DFT results

Calculations on NaIn₂I₂Cl (C2/c) with WC (remark: doubtful: it includes the strain energy of another functional's geometry) yield an excess enthalpy over a mechanical mixture of Immm NaIn₂I₃ and Immm NaIn₂Cl₃ of -17.53 meV atom⁻¹.
With HSE06, we obtain for Na₂In₄ICl₅ (C2/m) (remark: doubtful: it includes the strain energy of another functional's geometry) an excess enthalpy over a mechanical mixture of Immm NaIn₂I₃ and Immm NaIn₂Cl₃ of 7.484 meV atom⁻¹.